AlYGe2 [I4/mmm] / r²SCAN / occupation n_4p per Ge atom 2.8 / EF-referenced center of mass of the occupied Ge 4p partial DOS -3.02 eV
NbSr2N3 [Cmc21] / r²SCAN shifted to the HSE06 gap / direct absorption onset at α = 1 μm⁻¹ 3.67 eV / calculated E_onset − Eg 0.26 eV / direct absorption onset at α = 10 μm⁻¹ 4.05 eV / optical absorption coefficient for vertical transitions at a wavelength of 589 nm 0.00 per μm / ideal solar cell efficiency η (thickness L = 0.5 μm, direct absorption) 0.7 %